bare cubic TaN(100), distorted, surface Ta atom (bonded to 4 N, and to C of the adsorbate; 0.7 Å below the adsorbate-free surface's top heavy atom; one of 2 alike) beside reacted CF (split into C (on N and Ta) and F (on Ta)), coverage 0.65 per nm² by r2SCAN ΔSCF on r2SCAN+rVV10 geometries (remark: its lab check passed, but had no case like this; the thin slab distorts; the surface is metastable, as it has a lower form; the slab is probably too thin, so it may be 0.4 eV off; other products may be lower) -> XPS chemical shift of Ta 4f7/2 from the substrate component -0.38 eV, initial-state contribution to the Ta 4f7/2 core-level shift relative to the substrate peak -0.52 eV, Ta 4f7/2 final-state shift vs. the substrate line 0.14 eV